First-principles data

rev-vdW-DF2 run on CH3CH(CH3)O on Al-terminated γ-TiAl(110) finished: net Bader charge of the adsorbate = -0.98 e, work function change upon adsorption at one adsorbate per 1.37 nm² = -0.48 eV, top harmonic vibrational frequency of the adsorbed species = 3018 cm⁻¹
ωB97X-D3(BJ) run on gaseous TaCl4(NMe2)⁺, doublet, cation of: tetrachloro(dimethylamido)tantalum finished: q_Hirshfeld(Ta) = 0.67 e, Hirshfeld q_min(Cl) = -0.07 e, most positive Hirshfeld charge on a single Cl atom = 0.00 e, Hirshfeld (stockholder) charge on the dimethylamido moiety = 0.46 e, Hirshfeld spin density on Ta = -0.01, least positive Hirshfeld spin population of any chlorine atom = 0.00
PBEsol on r²SCAN+rVV10 geometries run on nitrogen substituted on the oxygen site at the 180° domain wall on (100) in ferroelectric Pca2_1 Hf0.5Zr0.5O2, with the tetragonal pattern reversed and the polar layers in register, cations ordered in planes that alternate along c, charge -1, defect at (0.25, 0.25, 0.25) of the non-polar parent's cell, 4-fold O site, one defect per 51 Å² of wall (remark: not checked against measurements; uncorrected for its images' field, which can attract the wall) finished: magnitude of the energy change of the defect from one domain to the other = 0.007 eV
BEEF-vdW on rescaled rev-vdW-DF2 geometries run on near-surface outward diffusion of atomic B in the Al-terminated Al3Ta(110) slab, 1.4 B atoms/nm², from its most stable site 2.15 to 5 Å deep to that up to 2.15 Å deep (remark: not checked against measurements) finished: overall activation energy (no ZPE) = 2.20 eV
ωB97M-V/SMD//B3LYP-D4 run on the fourth intermediate in the aqueous cleavage of the Si-O bond of Si(CH2SiH3)(OH)2-OSiH3 (a cluster model of a low-k film or a silane's monolayer) by HF with H3O⁺, 3 further explicit waters, etchant at 1 mol/L, its parts already together, associative path; at this point: adduct finished: Si-O WBO (bond to leaving group) = 0.32, IAO-derived charge of the silicon center = 1.83 e, net atomic charge of the leaving O from IAO population analysis = -0.85 e, Wiberg bond order (WBO) of the new silicon–fluorine bond = 0.50
optB88-vdW//r²SCAN+rVV10 run on Cu2O(100) with a bridging OH density of 5.6 nm⁻², as a model of the native oxide on Cu, reaction Hf(NMe2)4 → Hf(NMe2)3* + NMe2* (Hf(NMe2)4 = tetrakis(dimethylamido)hafnium) at a full inhibitor layer of aniline (bound by aniline + OH* → C6H6N* + H2O; 4.2 per nm²), less one molecule per cell,, 1.43 nm² cell (remark: not checked against measurements; the top may be a constrained point on the way into the layer) finished: apparent activation energy relative to the separated reactants = 1.10 eV
ωB97M-V//ωB97X-D3(BJ) run on gaseous ZrCl2, name: zirconium dichloride (remark: not a one-electron transition, so may not be a spectrum's first strong band) finished: cation relaxation energy (E_relaxed − E_neutral geometry) = -0.24 eV
PBE0-D3(BJ)//ωB97X-D3(BJ) run on gaseous MoCl2(OH), name: dichloro(hydroxo)molybdenum (remark: not checked against measurements) finished: vertical ionization energy = 8.96 eV, IP_ad = 8.44 eV, vertical electron affinity = 1.05 eV, electron affinity E(optimized neutral) − E(optimized anion) = 1.77 eV, VDE (anion) = 2.86 eV
r2SCAN run on polar o-ZrO2 with 6.25% of the cations replaced by Y and 1.56% of the O sites left vacant as compensation, (001) film at -3% biaxial strain, one quasi-random Zr30Y2O63 cell, uniform polarization reversal with the polar and spacer layers swapping roles (remark: not checked against measurements) finished: polarization switching barrier = 39.3 meV per formula unit, ΔE(reversed − initial), same dopant site occupancy = 24.5 meV per formula unit, P_sp (half the switching charge along c) = 55.0 μC/cm2
CCSD(T)//ωB97X-D3(BJ) run on gas-phase dissociation Hf(NH2)2(NMe2) → Hf(NH2)2 + NMe2 (remark: not checked against measurements; the spin-orbit correction may lower a closed shell slightly too much) finished: bond dissociation energy (BDE) at 0 K = 3.73 eV
r2SCAN run on indium monoarsenide (space group No. 216), in tension along [100], other stresses relaxed finished: transverse strain ε_[010] under an applied tensile strain of 15% = -4.2 %, transverse strain ε_[010] under an applied tensile strain of 17.5% = -4.7 %, transverse strain ε_[010] under an applied tensile strain of 20% = -5.1 %, transverse strain ε_[010] under an applied tensile strain of 22.5% = -5.6 %, transverse strain ε_[010] under an applied tensile strain of 25% = -6.0 %, transverse strain ε_[010] under an applied tensile strain of 27.5% = -6.5 %
r²SCAN+rVV10 run on freestanding (-111)-oriented monoclinic ZrO2 (P21/c) thin film with a thickness of 5 cation layers, with 3 NH3 taken up on each face per 44 Å² cell (remark: not checked against measurements) finished: vertical distance from cation layer 1 to cation layer 2, counted from the surface and averaged over the upper and lower faces = 3.169 Å, vertical distance from cation layer 2 to cation layer 3, counted from the surface and averaged over the upper and lower faces = 3.173 Å
r²SCAN+rVV10//rev-vdW-DF2 run on cyclo[C(CH3)(SiH)CHCHCHCH]* → MeCp* + SiH* on Si-terminated PtSi(011) (b < a < c) (remark: the same calculation in rev-vdW-DF2 missed its lab check) finished: E_a from the adsorbed reactant = 0.68 eV
r2SCAN run on rhodium monosilicide (space group No. 198), isolated [110] nanowire with a diameter of 0.86 nm, made, 30 atoms per repeat, as Rh15Si15, 300 K, current along the wire, by projection on atomic spheres (remark: magnetic here, unlike the bulk, perhaps spuriously; functionals differ widely on its moments; another spin state competes; the k-mesh may miscount a channel) finished: proportion of the total ballistic conductance G_bal on atoms with reduced coordination = 80.0 %
HSE06 ΔSCF run on Al2O3-covered 4H-SiC(0001), O atom (bonded to 1 Si at 1.65 Å and 1 Al at 1.93 Å with an angle of 124°; 0.9 Å into the amorphous Al2O3 from the interface at the Si face (0001) of 4H-SiC) in a stack (remark: atoms' shifts narrowly missed their lab check; one small model of the interface) finished: O 1s core-level shift with respect to the mean binding energy in the a-Al2O3 interior = -1.52 eV
r²SCAN+SOC + Boltzmann transport with a constant mean free path run on inverse perovskite Ti3InC, r2SCAN structure (remark: the same calculation in r2SCAN missed its lab check) finished: initial slope dρ_H/dB of the ordinary Hall resistivity at 295 K (negative if electron-like) = 2.23 ×10⁻¹⁰ m³/C